Q: What does LAK + Boltzmann transport with a constant mean free path give for AsPt₅Zn (#123) (cell and coordinates from the r²SCAN meta-GGA) (remark: the same calculation in r2SCAN missed its lab check)?
A: The ordinary weak-field Hall coefficient at 295 K (negative if electron-like) (field along a) is 5.67 ×10⁻¹⁰ m³/C, the ordinary weak-field Hall coefficient at 295 K (negative if electron-like) (field along c) is 2.54 ×10⁻¹⁰ m³/C and the ordinary weak-field Hall coefficient at 295 K (negative if electron-like) (averaged over directions) is 4.63 ×10⁻¹⁰ m³/C.

Q: What does PBEsol (partly with r2SCAN force constants) + T-matrix and Boltzmann transport give for an Al-for-Hf substitution in monoclinic HfO₂ (#14) (net charge -1 per defect, number density 1 x 10^20/cm^3, scattering by free charge carriers excluded) (remark: the same calculation in r2SCAN missed its lab check on dopants that give free carriers; the defect's scattering is probably a little low; the host's anharmonic force constants fit less well than usual)?
A: The mean phonon-defect scattering rate (1.5 THz) is 3.6 ns⁻¹, the mean phonon-defect scattering rate (2 THz) is 12 ns⁻¹, the mean phonon-defect scattering rate (3 THz) is 51 ns⁻¹, the mean phonon-defect scattering rate (4 THz) is 68 ns⁻¹, the mean phonon-defect scattering rate (6 THz) is 76 ns⁻¹ and the mean phonon-defect scattering rate (8 THz) is 110 ns⁻¹.

Task: estimate the rev-vdW-DF2 result for Ir(C2H4)2(acac) adsorbed on Ir(211) precovered with 4.4 Al per nm² (1.82 nm² cell, acac: acetylacetonate) (remark: this method missed its lab check on clean surfaces; an adsorbed state may be short-lived; it may split as it lands).
Answer: change in adsorption energy from the clean surface (positive if weaker) 0.30 eV

Q: What does HSE06 give for the Ru interstitial in hexagonal La₂O₃ (#164) (using elemental reference phases for the atomic chemical potentials) (remark: a lower state may be missing; a hybrid suits this metal reservoir poorly; not checked against measurements)?
A: The formation energy with Fermi level at valence band top (charge 0) is 4.82 eV.

Task: estimate the optB88-vdW//r2SCAN+rVV10 result for the reaction Hf(NMe2)4 → Hf(NMe2)3* + NMe2* (Hf(NMe2)4 = tetrakis(dimethylamido)hafnium) at a full inhibitor layer of acetylacetone (enol) (bound by Hacac + OH* → C5H7O2* + H2O; 2.8 per nm²) on model native oxide of Cu: Cu₂O(100), bridging OH coverage 5.6 per nm² (surface cell area 1.43 nm²) (remark: not checked against measurements; a higher saddle may lie on the way; an unconfirmed saddle).
Answer: transition-state energy (relative to the separated reactants) 2.33 eV and activation barrier (from the adsorbed state) 3.13 eV

Task: estimate the transition-state theory on RPBE with r2SCAN+rVV10's prefactor result for isolated Co_ad on Cu(100) (biaxial tension, ε = 3%) (remark: not checked against measurements).
Answer: rate per path of hopping in the easiest direction (25 °C) 79 s⁻¹, rate per path of hopping in the easiest direction (100 °C) 11000 s⁻¹, rate per path of hopping in the easiest direction (250 °C) 3.1e+06 s⁻¹ and rate per path of hopping in the easiest direction (400 °C) 7.2e+07 s⁻¹

Q: What does r2SCAN+rVV10 give for a surface Si atom (bonded to 3 Si, and to Al of the adsorbate; 0.3 Å below the adsorbate-free surface's top heavy atom) beside reacted AlMeCl2 (split into AlCl2 (on Si) and CH3 (on Si)) on clean Si(100)-p(2×2) with buckled dimers (θ = 0.85 nm⁻²) (remark: other products may be lower)?
A: The shortest bond length Si-Si is 2.35 Å, the longest bond length Si-Si is 2.42 Å and the bond length Si-Al (to the adsorbate) is 2.39 Å.

Task: estimate the detailed balance with unit sticking on rev-vdW-DF2 result for CO₂ adsorbed on the Mo (321) facet (remark: this method missed its lab check on binding energies).
Answer: log10 of the desorption rate constant in s⁻¹ (200 °C) -5.6, log10 of the desorption rate constant in s⁻¹ (300 °C) -1.8 and log10 of the desorption rate constant in s⁻¹ (400 °C) 0.9

Task: estimate the LAK + Landauer transport result for the Σ5 (430)/(100)[001] asymmetric tilt grain boundary in rock-salt TiN (remark: the same calculation in r2SCAN missed its lab check on pure metals' clean boundaries).
Answer: specific resistance 1.82 fΩ m², mean electron reflection probability (incident from the (430) grain) 70.1 %, mean electron reflection probability (incident from the (100) grain) 66.8 % and Landauer conductance per area 0.3760 ×10¹⁵ S/m²

Task: estimate the LDA result for few-layer WSe₂ (N = 3, stacking order AbA BcB AbA) (registry given bottom first, anions in caps) (remark: not checked against measurements).
Answer: lattice constant (fixed at the lone layer's) 3.252 Å, electrostatic potential step (vacuum above minus below) 0.0 mV and out-of-plane 2D polarization (positive upward) 0.000 pC/m

Task: estimate the PBEsol ΔSCF on r2SCAN geometries result for the H interstitial adjacent to an O interstitial in ordered Hf₀.₅Zr₀.₅O₂ (#7) (polar orthorhombic phase, Hf and Zr in alternate (001) planes, charge -3, atom: Zr with 1 H at 1.93 Å and 8 O at 2.06 to 2.76 Å, 1.9 Å from the defect) (remark: such values missed their lab check, which had only other elements).
Answer: core-level Zr 3d binding-energy shift (relative to the perfect crystal) -0.78 eV

Task: estimate the rev-vdW-DF2 result for the band of the N-H stretch of hydrogen-bonded NH2 bonded to Al (3 modes per cell) on AlN(0001) with Al on-top site coverages θ(NH₂) = 0.75 and θ(NH₃) = 0.25 (1.0 nm² surface cell) (remark: the slab has an unscreened polarization field).
Answer: harmonic wavenumber (intensity-weighted mean) 3277 cm-1